DFT results

Calculations on In3AuBa (space group I4mm, #107) with MACE-MPA-0 (machine-learned potential) (remark: without LO-TO splitting) yield a maximum zone-center phonon frequency (no LO-TO splitting) of 132 cm^-1.

Calculations on Hg2Zn3Te5 (space group R3m) with PET-OMAD-S (machine-learned potential) (remark: without LO-TO splitting) yield a maximum zone-center phonon frequency (no LO-TO splitting) of 191 cm^-1.

With PET-OMat-S (machine-learned potential), we obtain for Bi4Ti (space group P4/mcc, #124) (remark: doubtful: it relaxed to a cell whose proportions differ from the given one's by over 8%; without LO-TO splitting) a maximum zone-center phonon frequency (no LO-TO splitting) of 213 cm^-1.

Calculations on Mo4Ta3 (space group I4/mmm, #139) with PET-MAD-S 1.6 (machine-learned potential) (remark: without LO-TO splitting) yield a maximum zone-center phonon frequency (no LO-TO splitting) of 247 cm^-1.

With MACE-MPA-0 (machine-learned potential), we obtain for NiV5 (space group Cmmm, #65) (remark: without LO-TO splitting) a maximum zone-center phonon frequency (no LO-TO splitting) of 252 cm^-1.

Calculations on BaZn2Al (space group R-3m) with SevenNet-l3i5 (machine-learned potential) (remark: without LO-TO splitting) yield a maximum zone-center phonon frequency (no LO-TO splitting) of 209 cm^-1.

Calculations on Cd2MgSTe2 (space group P3m1, #156) with PET-MAD-S 1.6+D3(BJ) (machine-learned potential) (remark: without LO-TO splitting) yield a maximum zone-center phonon frequency (no LO-TO splitting) of 295 cm^-1.

Calculations on TaHf2Si2 (space group P4/mbm, #127) with PET-OMat-S (machine-learned potential) (remark: without LO-TO splitting) yield a maximum zone-center phonon frequency (no LO-TO splitting) of 444 cm^-1.

Calculations on Ti2CoAl (space group R3m) with MACE-MPA-0 (machine-learned potential) (remark: doubtful: it relaxed to a cell whose proportions differ from the given one's by over 8%; without LO-TO splitting) yield a maximum zone-center phonon frequency (no LO-TO splitting) of 263 cm^-1.

Calculations on Pt2CaGeSi (space group P4/nmm, #129) with DFT (PBEsol) (remark: without LO-TO splitting) yield a maximum zone-center phonon frequency (no LO-TO splitting) of 388 cm^-1.

Calculations on Sn4AuSb3 (space group Pmn2_1, #31) with PET-MAD-S 1.6 (machine-learned potential) (remark: without LO-TO splitting) yield a maximum zone-center phonon frequency (no LO-TO splitting) of 177 cm^-1.

With MACE-MPA-0 (machine-learned potential), we obtain for SnRbCl2I (space group P-1, #2) (remark: without LO-TO splitting) a maximum zone-center phonon frequency (no LO-TO splitting) of 260 cm^-1.